Simulation summary

| formula | case | functional | remark | result |
|---|---|---|---|---|
| a Si dangling bond (backed by two O and one Si) with B in place of the Si near the interface of SiO2 on Si(111) | 1.4 Å into the amorphous SiO2 from interface 1 | HSE06 | one site in one model; one charge is only metastable; includes a wider rearrangement of the stack; its depth differs with its charge; this method missed its lab check | transition level above valence band of Si (+2/0) -0.80 eV |
| N vacancy near the Si$_{2}$N$_{2}$O-on-Si(001) interface after H addition to the defect | 0.2 Å into the Si from interface 1 | TASK | one site in one model; one charge is only metastable; the passivant doesn't stay bonded at the defect; the defect moves or rebonds away from this site; includes a wider rearrangement of the stack; its depth differs with its charge; the same calculation in HSE06 missed its lab check | transition level above valence band of Si (+2/0) -0.63 eV |
| interstitial N near the interface of HfO2/SiO2 on Si(001) (model 2) | 0.3 Å into the amorphous SiO2 from interface 3, the second interface of SiO2 with HfO2, bonded to 1 Hf + 1 O + 1 Si at charge 0, bonded to 1 O + 2 Si at charge -1 | TASK | one site in one model; one charge is only metastable; its depth differs with its charge; the same calculation in HSE06 missed its lab check | transition level above valence band of Si (0/-1) -0.62 eV |
| vacant Si site near the boundary between Si$_{3}$N$_{4}$ and a Si(001) substrate | 1.2 Å into the Si from interface 1 | TASK | one site in one model; includes a wider rearrangement of the stack; the carrier is trapped on other atoms nearby; the same calculation in HSE06 missed its lab check | transition level above valence band of Si (-1/-2) 0.89 eV |
| interstitial O near the interfaces of the Si(001)/SiO$_{2}$/Hf$_{0.5}$Zr$_{0.5}$O$_{2}$ stack | 0.9 Å into the amorphous SiO2 from interface 1, the upper (001) face of Si against SiO2, bonded to 2 Si at charge +1, bonded to 2 Si at charge -2 | HSE06 | one site in one model; one charge is only metastable; its rebonding leaves an atom further out short of a bond; the defect moves or rebonds away from this site; not converged with the cell's size; its depth differs with its charge; this method missed its lab check | transition level above valence band of Si (+1/-2) -0.16 eV; transition level below conduction band of Si (+1/-2) 1.29 eV; transition level above valence band of amorphous SiO2 (+1/-2) 3.73 eV; transition level below conduction band of amorphous SiO2 (+1/-2) 3.74 eV; transition level above valence band of amorphous Hf0.5Zr0.5O2 (+1/-2) 2.94 eV; transition level below conduction band of amorphous Hf0.5Zr0.5O2 (+1/-2) 2.37 eV |
| Ti_Si close to the Si$_{4}$O$_{5}$N$_{2}$–Si(001) interface | 3.1 Å into the Si from interface 1 | HSE06 | one site in one model | transition level above valence band of Si (0/-1) 0.87 eV |